DFT results

sodium uranium oxide Na2UO3 (space group C2/m), (010)-oriented surface, 5.1 Å film by CHGNet 0.3.0 (machine-learned potential) -> surface energy per unit area 0.84 J/m2
Mg2RhSn intermetallic (space group P63/mmc), Au atom occupying a Rh lattice site, 1 in 8 by MACE-MPA-0 (machine-learned potential) -> substitution energy 0.52 eV
CrPd5Au6 (space group Immm), (001) surface, 11.9 Å film by PBEsol (remark: not the ground state) -> mean density of states in a window of roughly ±0.2 eV centred on EF 0.787 states/eV per atom, spin polarisation near the Fermi level 37.46 %, maximum atom-resolved spin moment 3.336 μB
Ba3MgTaNbO9 (space group P3m1) by HSE06 -> theoretical largest gap near EF 4.515 eV, theoretical energy gap between occupied and unoccupied states 4.515 eV
Pd3Au3Cu2 (space group Immm) by PBEsol -> lowest zone-center optical phonon frequency (negative if imaginary) 81.51 cm^-1
strontium bismuth phosphide Sr4BiP2 (space group I-42d), Sn atom occupying a Bi lattice site, 25% Sn by SCAN -> mean density of states in a window of roughly ±0.4 eV centred on EF 0.645 states/eV per atom
Sc3RhGa2 (space group P4/mmm) by SOGGA -> mean density of states in a window of roughly ±0.4 eV centred on EF 0.512 states/eV per atom
CaLa2Pt2 intermetallic (space group P4/mbm), neutral Pt self-interstitial, 30-atom cell by r2SCAN -> mean density of states in a window of roughly ±0.4 eV centred on EF 0.724 states/eV per atom